Simulation summary

Pt<sub>2</sub>BiSb in P-6m2, #187, neutral antimony vacancy (V<sub>Sb</sub>), supercell size: 32 atoms / DFT-HSE06 / density of states within about 0.4 eV of the Fermi level: 0.413 states/eV per atom
Zr<sub>3</sub>RhNiAuZn<sub>3</sub> in P3, #143 / DFT-r2SCAN / lattice constant a: 7.150 Å / lattice constant c: 3.410 Å
Sc<sub>2</sub>IrInO<sub>8</sub> in Cmmm, #65, neutral lithium interstitial defect (Li<sub>i</sub>), 24-atom supercell, referenced to the pure elements / DFT (LDA) (remark: doubtful: it includes the strain energy of another functional's geometry) / formation energy: -3.4 eV
Ni<sub>4</sub>Au<sub>2</sub>Si<sub>7</sub>, (001) thin film, thickness ~8 Å, Pd replacing the outermost Ni atoms / DFT-PBEsol / work function: 5.0 eV
Ti<sub>4</sub>Fe<sub>3</sub>Pd in P4/mmm, #123, iron-site ruthenium (Ru<sub>Fe</sub>) (site 1 of 3), sublattice concentration 1/12 / MACE-MPA-0 (machine-learned potential) / substitution energy: -0.7 eV
SrSnO<sub>3</sub> in R-3c, #167 / DFT-PBEsol / calculated widest gap near the Fermi level: 1.921 eV / calculated gap between filled and empty levels: 1.921 eV; vs observed: SrSnO3 (perovskite, Pnma): optical gap = 4.06 eV
Pb8SSe7 in Pmmm, neutral S-on-Se antisite (site 2 of 4), 32-atom cell / r²SCAN+rVV10 / calculated widest gap near the Fermi level: 0.544 eV / calculated gap between filled and empty levels: 0.544 eV
Cs<sub>3</sub>Au<sub>2</sub>Br(110) slab in P4/mmm, #123, thickness t = 8.9 Å / DFT-HSE06 / mean distance to the nearest neighbour: 3.734 Å / distance between the film's outermost nuclei: 6.138 Å / shortest distance between two atoms: 3.707 Å
MgAg2TiSe4 in I-4, neutral Ag-on-Ti antisite, 32-atom cell, from the pure elements / DFT-PBEsol / formation energy: 4.3 eV
Hf5IrGa2 in Fmmm, neutral Hf vacancy (4-fold site), 32-atom cell, from the pure elements / PET-OMat-S (machine-learned potential) / formation energy: 1.9 eV
CaMg<sub>14</sub>Hf in P-6m2, #187, magnesium-site lithium (Li<sub>Mg</sub>) (next to 2 Ca and 10 Mg), sublattice concentration 1/28 / r²SCAN+SOC (remark: doubtful: it includes the strain energy of another functional's geometry) / substitution energy: 0.0 eV
VO(11-20) slab in R-3m, #166, thickness t = 5.3 Å / DFT-PBEsol (remark: doubtful) / work function: 3.2 eV